formula, symmetry, system, theory, remark, result
NaNiSn, P4/nmm, -, DFT (r2SCAN), -, net magnetic moment 0.00 μB/atom
As2Fe3O12Sb, P1, -, r2SCAN+U, -, volume 12.1 Å³/atom
N4Se3Th4, Amm2, -, DFT (r2SCAN), -, density 8.82 g/cm³; energy above competing phases 16 meV/atom; cohesive energy 6.62 eV/atom
molybdenum dinitride, P6_3/mmc, -, DFT (PBE), -, net magnetic moment 0.00 μB/atom
MoO6Pr2Sc, P2_1/c, -, DFT (r2SCAN), 4f moments left out, largest atomic moment 1.61 μB; magnetisation 0.00 T; lead of parallel spins over the best other order -13 meV per magnetic atom
SrCo5Si3, Cmcm, no spin, DFT (r2SCAN), -, volume 13.7 Å³/atom
PdScY, P-62m, -, DFT (r2SCAN), -, Bader charge of Pd -2.82 e
CrFO, Pmn2_1, -, r2SCAN+rVV10, -, formation energy -2.73 eV/atom